According to r²SCAN, a Si vacancy with added H near the interface of pseudomorphic Si0.75Ge0.25 on Si(001) (3.4 Å from interface 1 on the Si0.75Ge0.25 side) (remark: one site in one model; a nearby site is lower; a lower state of another sort isn't counted; not checked against measurements) has a binding energy (positive if bound) relative to interstitial H 8.3 Å into the Si0.75Ge0.25 (Fermi level at the VBM of Si0.75Ge0.25) of 1.93 eV.